{"compound": "Cs2RhBr2Cl4", "space_group": "I4/mmm", "method": "r2SCAN+rVV10", "formation energy per atom [eV atom⁻¹]": -1.45}
{"compound": "MgTa2Ir2", "space_group": "P4/mbm", "method": "DFT-r2SCAN", "5d-projected electron count per Ta site in the occupied bands": 4.1, "occupied Ta 5d band center relative to the Fermi level [eV]": -3.04, "5d-projected electron count per Ir site in the occupied bands": 7.9, "occupied Ir 5d band center relative to the Fermi level [eV]": -3.69}